Relaxed structures from a DFT study of Nb on Mg's site in MgZn3Se4 (P-43m)

They can include metastable forms and reference structures, such as a clean host or a free molecule. Learned potentials proposed many of the starting structures, and made any amorphous part.

A periodic cell (Mg5NbSe24Zn18, charge +3), relaxed in HSE06:
48
Lattice="-5.7376 -5.7376 5.7376 -5.7376 5.7376 5.7376 -5.7376 0 -11.4751" pbc="T T T"
Se -7.217 1.486 -7.167
Zn -8.504 -2.782 -5.84
Mg -5.748 0.008 -5.681
Zn -8.533 2.811 -5.59
Se -10.077 -4.316 -4.339
Se -7.222 -1.491 -4.261
Se -10.012 1.432 -4.276
Zn -2.97 -0.122 -2.961
Zn -8.593 -0.018 -2.854
Zn -11.569 -2.78 -2.768
Zn -11.322 2.811 -2.794
Zn -5.737 2.838 -2.843
Se -7.215 -4.267 -1.5
Se -9.983 -1.502 -1.478
Se -4.322 -1.453 -1.465
Se -12.9 1.483 -1.485
Se -7.221 1.464 -1.472
Se -10.017 4.301 -1.427
Zn -8.606 -2.914 -0.003
Mg -11.415 -0.002 -0.013
Mg -5.799 -0.003 0.008
Zn -8.603 2.848 -0.002
Se -1.398 -1.384 1.398
Se -7.193 4.303 1.424
Se -9.996 -4.267 1.494
Se -12.89 -1.454 1.458
Se -7.228 -1.504 1.474
Se -9.988 1.463 1.465
Se -4.312 1.483 1.475
Zn -5.64 -2.78 2.76
Zn -8.616 -0.017 2.848
Zn -11.472 2.837 2.835
Zn -5.88 2.818 2.789
Zn -2.945 0.133 2.941
Zn -14.239 -0.126 2.958
Se -4.251 -1.456 4.245
Se -7.132 -4.317 4.332
Se -9.991 -1.486 4.256
Se -7.195 1.434 4.266
Zn -8.675 2.811 5.579
Nb -5.74 -5.714 5.739
Mg -11.464 0.012 5.679
Mg -5.735 -0.014 5.731
Zn -8.708 -2.78 5.833
Se -7.218 -1.453 7.219
Se -9.989 1.488 7.162
Zn -8.524 0.132 8.522
Se -10.08 -1.376 10.074

A periodic cell (Mg5NbSe24Zn18, charge +2, net moment 1 μB), relaxed in HSE06:
48
Lattice="-5.7376 -5.7376 5.7376 -5.7376 5.7376 5.7376 -5.7376 0 -11.4751" pbc="T T T"
Zn -8.647 0.092 -8.562
Se -7.206 1.48 -7.18
Zn -8.538 -2.814 -5.804
Mg -5.735 0.01 -5.698
Zn -8.567 2.837 -5.65
Se -10.056 -4.263 -4.326
Se -7.212 -1.477 -4.27
Se -10.006 1.44 -4.273
Zn -2.928 -0.083 -2.926
Zn -8.593 -0.013 -2.858
Zn -11.53 -2.816 -2.81
Zn -11.379 2.834 -2.832
Zn -5.738 2.852 -2.849
Se -7.219 -4.264 -1.5
Se -9.995 -1.486 -1.474
Se -4.3 -1.46 -1.465
Se -12.916 1.477 -1.482
Se -7.213 1.466 -1.469
Se -10.016 4.291 -1.446
Zn -8.604 -2.89 -0.004
Mg -11.439 0.001 -0.01
Mg -5.771 0 0.004
Zn -8.604 2.857 -0.004
Se -7.195 4.291 1.44
Se -9.991 -4.264 1.492
Se -12.911 -1.46 1.459
Se -7.214 -1.488 1.469
Se -9.996 1.466 1.462
Se -4.294 1.479 1.474
Zn -5.677 -2.817 2.802
Zn -5.828 2.837 2.826
Zn -11.471 2.851 2.841
Zn -14.283 -0.083 2.919
Zn -8.616 -0.013 2.85
Se -4.249 -1.456 4.245
Se -7.153 -4.263 4.319
Se -9.999 -1.475 4.263
Se -7.202 1.44 4.264
Se -4.323 4.286 4.322
Zn -8.644 2.833 5.641
Nb -5.742 -5.724 5.74
Mg -11.476 0.01 5.693
Mg -5.735 -0.01 5.734
Zn -8.67 -2.813 5.795
Se -7.221 -1.454 7.222
Se -10.002 1.477 7.175
Se -7.157 4.281 7.154
Zn -8.561 0.089 8.555

A periodic cell (Mg5NbSe24Zn18, charge +1, net moment 2 μB), relaxed in HSE06 with forces of up to 0.10 eV/Å left:
48
Lattice="-5.7376 -5.7376 5.7376 -5.7376 5.7376 5.7376 -5.7376 0 -11.4751" pbc="T T T"
Se -7.206 1.475 -7.196
Zn -8.573 -2.841 -5.768
Mg -5.737 0.005 -5.725
Zn -8.586 2.854 -5.698
Se -10.011 -4.273 -4.279
Se -7.205 -1.471 -4.273
Se -10.009 1.457 -4.276
Zn -8.6 -0.004 -2.868
Zn -2.898 -0.036 -2.9
Zn -11.429 2.854 -2.85
Zn -5.737 2.859 -2.863
Zn -11.499 -2.842 -2.841
Se -7.206 -4.269 -1.479
Se -10.002 -1.472 -1.472
Se -4.285 -1.46 -1.466
Se -12.928 1.474 -1.474
Se -7.206 1.465 -1.469
Se -10.011 4.282 -1.456
Zn -8.604 -2.879 -0.004
Mg -11.457 0.002 -0.005
Mg -5.754 0.002 0
Zn -8.604 2.861 -0.004
Se -7.199 4.282 1.449
Se -10.003 -4.268 1.471
Se -12.924 -1.461 1.46
Se -7.208 -1.473 1.466
Se -1.463 -1.459 1.461
Se -10.003 1.465 1.462
Se -4.282 1.474 1.467
Zn -5.709 -2.842 2.834
Zn -5.779 2.856 2.844
Zn -14.311 -0.037 2.892
Zn -8.609 -0.004 2.861
Zn -2.893 0.038 2.891
Zn -11.471 2.859 2.856
Se -7.198 -4.272 4.272
Se -10.005 -1.469 4.267
Se -4.267 -1.461 4.265
Se -7.199 1.457 4.268
Nb -5.739 -5.731 5.738
Mg -11.473 0.006 5.72
Mg -5.737 0.001 5.735
Zn -8.625 2.853 5.689
Zn -8.636 -2.841 5.76
Se -7.206 -1.461 7.205
Se -10.003 1.475 7.19
Zn -8.579 0.038 8.578
Se -10.013 -1.454 10.011

A periodic cell (Mg5NbSe24Zn18, net moment 3 μB), relaxed in HSE06:
48
Lattice="-5.7376 -5.7376 5.7376 -5.7376 5.7376 5.7376 -5.7376 0 -11.4751" pbc="T T T"
Se -7.185 1.457 -7.197
Zn -8.635 -2.89 -5.725
Mg -5.733 -0.007 -5.726
Zn -8.558 2.861 -5.725
Se -10.061 -4.309 -4.291
Se -7.223 -1.467 -4.277
Se -10.02 1.505 -4.273
Zn -11.477 -2.876 -2.879
Zn -5.744 -2.865 -2.879
Zn -8.614 0.016 -2.88
Zn -2.871 0.015 -2.861
Zn -11.493 2.904 -2.857
Se -7.209 -4.261 -1.47
Se -10.007 -1.461 -1.478
Se -4.283 -1.457 -1.475
Se -12.934 1.482 -1.46
Se -7.201 1.469 -1.469
Se -10.003 4.284 -1.461
Zn -8.607 -2.856 0
Mg -11.464 0.003 -0.009
Mg -5.753 -0.012 -0.001
Zn -8.605 2.869 -0.005
Se -10.008 -4.261 1.467
Se -7.207 -1.468 1.487
Se -12.928 -1.448 1.472
Se -1.534 -1.416 1.529
Se -10.009 1.47 1.464
Se -4.284 1.455 1.452
Se -7.213 4.291 1.457
Zn -5.754 2.859 2.824
Zn -11.467 -2.861 2.875
Zn -5.757 -2.889 2.902
Zn -14.35 0.013 2.863
Zn -8.602 0.016 2.88
Zn -2.927 0.029 2.928
Se -7.193 -4.307 4.325
Se -10.002 -1.456 4.278
Se -4.302 -1.477 4.302
Se -7.206 1.504 4.285
Zn -8.604 -2.873 5.744
Mg -11.478 0.009 5.73
Mg -5.731 0.033 5.732
Nb -5.657 5.55 5.651
Zn -8.627 2.902 5.755
Se -7.167 -1.465 7.166
Se -10.022 1.482 7.201
Zn -8.528 0.057 8.527
Se -9.849 -1.537 9.85

A periodic cell (Mg5NbSe24Zn18, charge -1, net moment 4 μB), relaxed in HSE06:
48
Lattice="-5.7376 -5.7376 5.7376 -5.7376 5.7376 5.7376 -5.7376 0 -11.4751" pbc="T T T"
Se -7.062 -1.32 -10.107
Zn -8.543 -0.005 -8.664
Se -7.259 1.485 -7.154
Zn -8.995 -3.243 -5.964
Nb -11.149 -5.324 -5.706
Mg -11.447 0.002 -5.741
Mg -5.819 -0.035 -5.704
Zn -8.683 2.916 -5.734
Se -7.303 -1.557 -4.348
Se -10.016 1.474 -4.256
Se -9.833 -4.172 -3.83
Zn -5.794 -2.808 -2.888
Zn -14.319 -0.024 -2.88
Zn -8.572 -0.044 -2.917
Zn -2.895 -0.015 -2.929
Zn -11.502 2.93 -2.916
Zn -11.529 -2.807 -2.735
Se -4.265 -1.457 -1.478
Se -12.904 1.454 -1.513
Se -7.197 1.454 -1.484
Se -7.119 -4.257 -1.365
Se -10.015 -1.385 -1.403
Se -10.04 4.223 -1.384
Zn -8.611 -2.848 -0.001
Mg -5.717 0.012 -0.014
Zn -8.602 2.817 0.02
Mg -11.499 0.055 0.054
Se -10.04 -4.27 1.421
Se -4.245 1.475 1.439
Se -7.186 4.257 1.441
Se -12.959 -1.452 1.491
Se -7.2 -1.434 1.451
Se -10.014 1.479 1.523
Zn -5.727 -2.871 2.849
Zn -11.472 -2.871 2.855
Zn -8.586 0.007 2.889
Zn -5.714 2.869 2.865
Zn -14.253 -0.095 3.086
Se -7.212 -4.303 4.163
Se -4.277 -1.417 4.204
Se -9.997 -1.473 4.268
Se -7.18 1.479 4.284
Zn -8.563 -2.917 5.677
Mg -11.388 0.004 5.801
Zn -8.518 2.963 5.753
Se -7.174 -1.5 7.17
Se -9.925 1.513 7.198
Se -10.045 -1.417 9.985

A periodic cell (Mg5NbSe24Zn18, charge -3), relaxed in HSE06 with forces of up to 0.27 eV/Å left:
48
Lattice="-5.7376 -5.7376 5.7376 -5.7376 5.7376 5.7376 -5.7376 0 -11.4751" pbc="T T T"
Zn -8.522 -0.023 -8.655
Se -7.258 1.422 -7.116
Zn -9.34 -3.591 -6.482
Zn -8.628 2.91 -5.753
Mg -11.386 0.012 -5.667
Mg -5.695 0.034 -5.664
Nb -10.939 -5.197 -5.193
Se -12.777 4.38 -4.328
Se -7.143 -1.399 -4.237
Se -9.932 1.479 -4.208
Se -9.61 -3.825 -3.849
Zn -12.242 -3.588 -3.607
Zn -9.325 5.005 -3.566
Zn -11.481 2.875 -2.884
Zn -5.792 -2.744 -2.758
Zn -8.514 -0.054 -2.772
Zn -14.379 -0.032 -2.798
Zn -2.772 0.059 -2.804
Se -12.857 1.414 -1.514
Se -7.166 -4.234 -1.434
Se -10.008 -1.393 -1.425
Se -4.185 -1.398 -1.393
Se -7.119 1.517 -1.396
Se -15.821 -1.347 -1.325
Se -10.036 4.184 -1.339
Zn -8.542 -2.764 -0.09
Mg -5.667 0.049 0.067
Mg -11.392 0.052 0.054
Zn -8.555 2.868 0.078
Se -12.827 -1.527 1.437
Se -9.877 -4.232 1.472
Se -7.195 -1.382 1.494
Se -4.208 1.554 1.491
Se -7.129 4.313 1.501
Se -9.992 1.553 1.581
Zn -11.404 -2.893 2.858
Zn -5.803 -2.843 2.892
Zn -8.575 0.069 2.915
Zn -5.669 2.939 2.956
Se -4.309 -1.368 4.175
Se -10.019 -1.406 4.267
Se -7.139 1.498 4.34
Se -7.072 -4.318 4.378
Zn -8.567 -2.845 5.638
Mg -11.454 0.114 5.752
Zn -8.512 2.949 5.818
Se -7.298 -1.362 7.135
Se -9.97 1.534 7.255

A periodic cell (Mg5NbSe24Zn18, charge -2, net moment 1 μB), relaxed in HSE06 with forces of up to 0.14 eV/Å left:
48
Lattice="-5.7376 -5.7376 5.7376 -5.7376 5.7376 5.7376 -5.7376 0 -11.4751" pbc="T T T"
Zn -8.537 -0.009 -8.642
Se -7.261 1.47 -7.132
Zn -9.396 -3.582 -6.486
Mg -11.417 0.017 -5.685
Mg -5.748 0.022 -5.668
Zn -8.669 2.902 -5.739
Nb -10.983 -5.286 -5.246
Se -12.815 4.379 -4.357
Se -7.203 -1.445 -4.273
Se -9.949 1.466 -4.216
Se -9.573 -3.998 -3.828
Zn -12.228 -3.581 -3.659
Zn -5.779 -2.755 -2.855
Zn -11.46 2.901 -2.926
Zn -8.536 -0.077 -2.784
Zn -14.358 -0.007 -2.793
Zn -2.781 0.035 -2.781
Se -10.052 -1.453 -1.488
Se -12.865 1.485 -1.516
Se -7.11 -4.262 -1.369
Se -15.839 -1.358 -1.356
Se -4.232 -1.434 -1.415
Se -7.154 1.511 -1.422
Se -10.009 4.255 -1.399
Zn -8.644 -2.781 -0.07
Mg -11.41 0.029 -0.015
Mg -5.691 0.046 0.04
Zn -8.586 2.871 0.049
Se -12.881 -1.484 1.446
Se -7.225 -1.412 1.441
Se -9.915 -4.269 1.483
Se -10.014 1.52 1.524
Se -4.219 1.538 1.468
Se -7.163 4.29 1.5
Zn -11.437 -2.898 2.836
Zn -5.831 -2.829 2.871
Zn -8.586 0.054 2.877
Zn -5.685 2.904 2.927
Zn -14.205 -0.133 2.999
Se -10.025 -1.426 4.23
Se -4.334 -1.364 4.166
Se -7.164 1.481 4.31
Se -7.072 -4.317 4.377
Zn -8.583 -2.845 5.625
Mg -11.392 0.021 5.815
Zn -8.538 2.917 5.783
Se -7.31 -1.364 7.127
Se -9.978 1.537 7.262

A periodic cell (Mg5NbSe24Zn18, charge +3), relaxed in DD-RSH-CAM:
48
Lattice="-5.7376 -5.7376 5.7376 -5.7376 5.7376 5.7376 -5.7376 0 -11.4751" pbc="T T T"
Se -7.209 1.475 -7.164
Zn -8.503 -2.786 -5.837
Mg -5.748 0.009 -5.679
Zn -8.534 2.81 -5.595
Se -10.083 -4.327 -4.345
Se -7.215 -1.482 -4.266
Se -10.021 1.427 -4.285
Zn -2.969 -0.118 -2.96
Zn -8.593 -0.014 -2.855
Zn -11.565 -2.783 -2.768
Zn -11.326 2.81 -2.794
Zn -5.739 2.842 -2.845
Se -7.207 -4.27 -1.493
Se -9.989 -1.493 -1.472
Se -4.325 -1.443 -1.454
Se -12.897 1.471 -1.475
Se -7.216 1.462 -1.466
Se -10.027 4.312 -1.423
Zn -8.606 -2.912 -0.003
Mg -11.412 -0.001 -0.011
Mg -5.802 -0.002 0.006
Zn -8.604 2.854 -0.002
Se -12.886 -1.445 1.447
Se -1.391 -1.38 1.392
Se -7.183 4.313 1.42
Se -10.005 -4.27 1.486
Se -7.222 -1.495 1.467
Se -9.993 1.461 1.459
Se -4.316 1.471 1.466
Zn -5.643 -2.783 2.76
Zn -8.615 -0.013 2.848
Zn -11.47 2.841 2.838
Zn -5.876 2.816 2.789
Zn -2.945 0.127 2.941
Zn -14.24 -0.122 2.957
Se -7.126 -4.327 4.338
Se -9.998 -1.477 4.26
Se -4.26 -1.456 4.255
Se -7.186 1.429 4.275
Zn -8.675 2.81 5.584
Nb -5.74 -5.716 5.739
Mg -11.464 0.013 5.677
Mg -5.735 -0.017 5.732
Zn -8.709 -2.783 5.829
Se -7.209 -1.453 7.209
Se -9.997 1.476 7.159
Zn -8.524 0.126 8.522
Se -10.086 -1.372 10.081

A periodic cell (Mg5NbSe24Zn18, charge +2, net moment 1 μB), relaxed in DD-RSH-CAM with forces of up to 0.14 eV/Å left:
48
Lattice="-5.7376 -5.7376 5.7376 -5.7376 5.7376 5.7376 -5.7376 0 -11.4751" pbc="T T T"
Zn -8.645 0.086 -8.564
Se -7.198 1.469 -7.177
Zn -8.538 -2.816 -5.802
Mg -5.737 0.011 -5.697
Zn -8.565 2.837 -5.652
Se -10.067 -4.273 -4.338
Se -7.204 -1.47 -4.275
Se -10.016 1.434 -4.283
Zn -2.924 -0.075 -2.923
Zn -8.594 -0.008 -2.859
Zn -5.739 2.853 -2.852
Zn -11.527 -2.818 -2.81
Zn -11.382 2.833 -2.831
Se -7.211 -4.27 -1.491
Se -10.001 -1.477 -1.467
Se -4.304 -1.449 -1.456
Se -12.913 1.465 -1.474
Se -7.206 1.46 -1.461
Se -10.025 4.301 -1.439
Zn -8.604 -2.888 -0.004
Mg -11.439 0.001 -0.009
Mg -5.772 0 0.004
Zn -8.604 2.859 -0.004
Se -7.186 4.301 1.433
Se -9.999 -4.269 1.484
Se -7.208 -1.479 1.462
Se -12.906 -1.449 1.45
Se -10.003 1.459 1.454
Se -4.298 1.467 1.466
Zn -5.679 -2.819 2.802
Zn -5.825 2.835 2.824
Zn -11.469 2.852 2.844
Zn -14.287 -0.075 2.916
Zn -8.615 -0.009 2.851
Se -7.142 -4.273 4.331
Se -10.007 -1.467 4.268
Se -4.258 -1.454 4.256
Se -7.192 1.434 4.275
Se -4.334 4.293 4.333
Zn -8.645 2.833 5.643
Nb -5.741 -5.722 5.74
Mg -11.475 0.011 5.693
Mg -5.735 -0.013 5.734
Zn -8.671 -2.815 5.793
Se -7.145 4.288 7.142
Se -7.212 -1.452 7.212
Se -10.01 1.466 7.171
Zn -8.563 0.082 8.556

A periodic cell (Mg5NbSe24Zn18, charge +1, net moment 2 μB), relaxed in DD-RSH-CAM:
48
Lattice="-5.7376 -5.7376 5.7376 -5.7376 5.7376 5.7376 -5.7376 0 -11.4751" pbc="T T T"
Se -7.201 1.466 -7.189
Zn -8.57 -2.838 -5.769
Mg -5.735 -0.002 -5.73
Zn -8.583 2.858 -5.7
Se -10.012 -4.271 -4.278
Se -7.201 -1.463 -4.277
Se -10.015 1.458 -4.28
Zn -8.603 -0.003 -2.868
Zn -2.906 -0.03 -2.9
Zn -5.736 2.862 -2.862
Zn -11.504 -2.839 -2.839
Zn -11.433 2.854 -2.846
Se -7.196 -4.274 -1.468
Se -10.008 -1.469 -1.468
Se -4.289 -1.457 -1.466
Se -12.924 1.464 -1.466
Se -7.201 1.459 -1.464
Se -10.009 4.284 -1.459
Zn -8.605 -2.875 -0.005
Mg -11.458 -0.003 -0.004
Mg -5.752 -0.003 -0.001
Zn -8.604 2.863 -0.004
Se -10.013 -4.273 1.46
Se -12.921 -1.458 1.459
Se -7.202 -1.47 1.462
Se -1.463 -1.458 1.464
Se -10.008 1.46 1.457
Se -4.286 1.466 1.46
Se -7.201 4.286 1.453
Zn -5.705 -2.839 2.832
Zn -5.775 2.858 2.839
Zn -14.304 -0.034 2.893
Zn -8.607 -0.003 2.861
Zn -2.897 0.038 2.895
Zn -11.473 2.861 2.855
Se -7.197 -4.27 4.272
Se -10.009 -1.462 4.271
Se -4.271 -1.458 4.27
Se -7.194 1.459 4.273
Nb -5.739 -5.731 5.737
Mg -11.474 -0.001 5.724
Mg -5.737 0 5.734
Zn -8.627 2.858 5.691
Zn -8.639 -2.839 5.76
Se -7.202 -1.459 7.199
Se -10.007 1.467 7.184
Zn -8.575 0.037 8.574
Se -10.011 -1.454 10.009

A periodic cell (Mg5NbSe24Zn18, net moment 3 μB), relaxed in DD-RSH-CAM with forces of up to 0.10 eV/Å left:
48
Lattice="-5.7376 -5.7376 5.7376 -5.7376 5.7376 5.7376 -5.7376 0 -11.4751" pbc="T T T"
Se -7.176 1.449 -7.189
Zn -8.633 -2.887 -5.724
Mg -5.731 -0.009 -5.726
Zn -8.552 2.857 -5.724
Se -10.058 -4.305 -4.285
Se -7.216 -1.46 -4.282
Se -10.026 1.502 -4.278
Zn -11.478 -2.872 -2.876
Zn -5.744 -2.866 -2.88
Zn -8.615 0.018 -2.881
Zn -2.874 0.018 -2.864
Zn -11.493 2.901 -2.853
Se -7.201 -4.266 -1.463
Se -10.012 -1.454 -1.472
Se -4.29 -1.452 -1.471
Se -12.927 1.474 -1.451
Se -7.196 1.462 -1.464
Se -10.007 4.288 -1.455
Zn -8.607 -2.856 -0.001
Mg -11.463 0.002 -0.007
Mg -5.754 -0.014 -0.003
Zn -8.605 2.868 -0.004
Se -4.292 1.447 1.442
Se -10.016 -4.266 1.459
Se -7.202 -1.461 1.479
Se -12.921 -1.442 1.468
Se -1.543 -1.421 1.538
Se -10.014 1.463 1.458
Se -7.209 4.297 1.451
Zn -5.755 2.855 2.818
Zn -11.467 -2.861 2.876
Zn -5.758 -2.887 2.9
Zn -14.347 0.016 2.866
Zn -8.601 0.018 2.88
Zn -2.932 0.035 2.933
Se -7.199 -4.302 4.322
Se -4.309 -1.47 4.308
Se -10.009 -1.449 4.284
Se -7.201 1.5 4.291
Zn -8.607 -2.87 5.746
Mg -11.479 0.007 5.73
Mg -5.731 0.035 5.731
Nb -5.656 5.546 5.65
Zn -8.632 2.899 5.755
Se -7.159 -1.459 7.158
Se -10.031 1.474 7.195
Zn -8.522 0.062 8.521
Se -9.836 -1.549 9.837

A periodic cell (Mg5NbSe24Zn18, charge -1, net moment 4 μB), relaxed in DD-RSH-CAM with forces of up to 0.13 eV/Å left:
48
Lattice="-5.7376 -5.7376 5.7376 -5.7376 5.7376 5.7376 -5.7376 0 -11.4751" pbc="T T T"
Se -7.061 -1.319 -10.108
Zn -8.542 -0.002 -8.662
Se -7.252 1.479 -7.146
Zn -8.986 -3.235 -5.957
Nb -11.151 -5.326 -5.709
Mg -11.447 0.004 -5.74
Mg -5.823 -0.039 -5.704
Zn -8.683 2.914 -5.732
Se -7.307 -1.559 -4.365
Se -10.022 1.467 -4.258
Se -9.823 -4.163 -3.818
Zn -5.801 -2.808 -2.893
Zn -14.315 -0.02 -2.877
Zn -8.572 -0.046 -2.92
Zn -2.902 -0.02 -2.936
Zn -11.501 2.931 -2.914
Zn -11.529 -2.799 -2.728
Se -4.277 -1.455 -1.474
Se -7.192 1.446 -1.482
Se -12.893 1.452 -1.502
Se -7.109 -4.261 -1.357
Se -10.017 -1.374 -1.393
Se -10.045 4.228 -1.376
Zn -8.612 -2.849 -0.001
Mg -5.719 0.012 -0.015
Zn -8.603 2.813 0.019
Mg -11.498 0.056 0.057
Se -10.05 -4.278 1.412
Se -7.193 -1.43 1.445
Se -4.252 1.468 1.433
Se -7.18 4.26 1.431
Se -12.953 -1.447 1.484
Se -10.021 1.474 1.521
Zn -11.472 -2.872 2.854
Zn -5.722 -2.869 2.852
Zn -8.586 0.006 2.889
Zn -5.718 2.864 2.862
Zn -14.246 -0.094 3.093
Se -7.222 -4.303 4.153
Se -4.279 -1.405 4.215
Se -10.005 -1.467 4.274
Se -7.177 1.47 4.29
Zn -8.565 -2.915 5.676
Zn -8.519 2.964 5.75
Mg -11.387 0.006 5.802
Se -7.169 -1.495 7.163
Se -9.927 1.509 7.192
Se -10.042 -1.427 9.977

A periodic cell (Mg5NbSe24Zn18, charge -2, net moment 1 μB), relaxed in DD-RSH-CAM:
48
Lattice="-5.7376 -5.7376 5.7376 -5.7376 5.7376 5.7376 -5.7376 0 -11.4751" pbc="T T T"
Zn -8.524 -0.009 -8.636
Se -7.245 1.466 -7.115
Zn -9.353 -3.537 -6.444
Mg -11.415 0.031 -5.683
Mg -5.743 0.017 -5.664
Zn -8.667 2.905 -5.74
Nb -10.993 -5.279 -5.257
Se -12.82 4.376 -4.368
Se -7.216 -1.457 -4.311
Se -9.952 1.466 -4.217
Se -9.573 -3.98 -3.831
Zn -12.182 -3.539 -3.613
Zn -5.791 -2.762 -2.873
Zn -5.707 2.838 -2.899
Zn -11.463 2.907 -2.924
Zn -8.551 -0.095 -2.801
Zn -14.353 -0.009 -2.779
Zn -2.783 0.03 -2.784
Se -10.087 -1.467 -1.499
Se -12.849 1.481 -1.502
Se -7.095 -4.263 -1.356
Se -15.845 -1.362 -1.356
Se -4.251 -1.434 -1.421
Se -7.16 1.486 -1.428
Se -10.012 4.265 -1.4
Zn -8.659 -2.788 -0.08
Mg -11.407 0.024 -0.013
Mg -5.689 0.048 0.04
Zn -8.586 2.869 0.04
Se -12.88 -1.476 1.443
Se -7.227 -1.411 1.426
Se -9.924 -4.275 1.482
Se -10.016 1.512 1.513
Se -4.216 1.527 1.464
Se -7.158 4.289 1.489
Zn -5.839 -2.835 2.873
Zn -8.589 0.048 2.875
Zn -5.687 2.896 2.923
Zn -14.192 -0.117 3.01
Se -10.031 -1.427 4.239
Se -4.346 -1.349 4.169
Se -7.166 1.473 4.308
Se -7.073 -4.328 4.378
Zn -8.576 -2.851 5.626
Mg -11.386 0.023 5.822
Zn -8.549 2.911 5.778
Se -7.3 -1.35 7.122
Se -9.98 1.53 7.269

A periodic cell (Mg5NbSe24Zn18, charge -3), relaxed in DD-RSH-CAM:
48
Lattice="-5.7376 -5.7376 5.7376 -5.7376 5.7376 5.7376 -5.7376 0 -11.4751" pbc="T T T"
Zn -8.513 -0.021 -8.653
Se -7.244 1.422 -7.102
Zn -9.31 -3.555 -6.447
Zn -8.624 2.918 -5.754
Mg -11.381 0.025 -5.662
Mg -5.695 0.032 -5.657
Nb -10.932 -5.193 -5.186
Se -7.156 -1.411 -4.269
Se -12.785 4.378 -4.335
Se -9.933 1.488 -4.208
Se -9.593 -3.812 -3.834
Zn -12.204 -3.547 -3.574
Zn -11.482 2.89 -2.882
Zn -5.81 -2.767 -2.779
Zn -8.532 -0.068 -2.79
Zn -14.382 -0.024 -2.791
Zn -2.777 0.05 -2.802
Se -12.845 1.416 -1.503
Se -7.176 -4.271 -1.443
Se -10.04 -1.407 -1.439
Se -4.216 -1.405 -1.399
Se -7.123 1.492 -1.4
Se -15.823 -1.347 -1.328
Se -10.033 4.197 -1.327
Zn -8.561 -2.784 -0.108
Mg -11.387 0.049 0.051
Mg -5.664 0.051 0.071
Zn -8.548 2.866 0.074
Se -12.813 -1.518 1.437
Se -9.888 -4.244 1.475
Se -7.201 -1.388 1.468
Se -4.205 1.548 1.487
Se -7.122 4.316 1.492
Se -9.991 1.541 1.567
Zn -15.024 -0.691 2.207
Zn -11.408 -2.897 2.865
Zn -5.813 -2.844 2.892
Zn -8.575 0.061 2.912
Zn -5.667 2.934 2.952
Se -4.32 -1.352 4.177
Se -10.023 -1.405 4.275
Se -7.137 1.488 4.339
Se -7.073 -4.327 4.381
Zn -8.562 -2.846 5.638
Mg -11.453 0.114 5.753
Zn -8.521 2.942 5.81
Se -7.292 -1.343 7.131
Se -9.981 1.534 7.254
